Si4C (Imm2), Bi substituting for Si (site 2 of 5), 1 in 40 | LDA | density of states N(E) averaged over approximately EF ± 0.4 eV: 0.110 states/eV per atom
TiPt7 (I4/mmm), (100) surface, 3.9 Å film | MACE-MPA-0 (machine-learned potential) | surface energy σ: 2.0 J/m2
Zr2Se (P63/mmc), Te_Se, 1/8 substitution | MS-B86bl | density of states N(E) averaged over approximately EF ± 0.4 eV: 0.571 states/eV per atom
LaCe2Sn3Bi6 (C2/m) | PET-OMat-S (machine-learned potential) | formation energy per atom: -0.5 eV per atom
double perovskite LiLa2ReO6 | r²SCAN+rVV10 (remark: doubtful: differences from other cells or methods may come from unequal k-meshes, smearings or other settings) | largest on-site spin moment: 1.032 μB
Au5AgZn4 (P4/mmm), (110) surface plane, t_film = 8.6 Å | PET-MAD-S 1.6 (machine-learned potential) | surface energy σ: 0.9 J/m2
LaZnGa3 (I4mm) | HSE03 | density of states N(E) averaged over approximately EF ± 0.4 eV: 0.225 states/eV per atom
Pt12Pd3Ga (P4/mmm), neutral Pd_Pt (site 3 of 5), supercell size: 32 atoms, reference: pure elements | r²SCAN+SOC (remark: doubtful: it includes the strain energy of another functional's geometry) | formation enthalpy: -0.1 eV
LuCo2Ge2 (I4/mmm), (100) surface, 5.8 Å film | PBEsol | density of states N(E) averaged over approximately EF ± 0.2 eV: 0.846 states/eV per atom
SrLa2SnO6 (P21/c), (001) surface plane, t_film = 6.0 Å | HSE06 | electron affinity χ: 2.4 eV
RbAg3Se2 (C2/m), (110) surface plane, t_film = 8.3 Å | r²SCAN+SOC (remark: doubtful: it includes the strain energy of another functional's geometry) | surface energy σ: 0.3 J/m2
Zr2TiSe6 (P-3m1), neutral H_i, supercell size: 36 atoms, reference: pure elements | MS1 (remark: doubtful: it includes the strain energy of another functional's geometry) | formation enthalpy: 2.6 eV
NbCo2Al3 (P4/mmm), (110) surface, 8.0 Å film | r2SCAN | surface energy σ: 2.3 J/m2
InAl2As3 (Cc), (010) surface plane, t_film = 18.5 Å | optB86b-vdW | calculated lowest direct bandgap: 1.282 eV
Cu2ZrS3 (P21/m) | rVV10 | volume per atom: 20 A^3/atom
SrRh2 (P63/mmc) | MACE-MPA-0 (machine-learned potential) | formation energy per atom: -0.2 eV per atom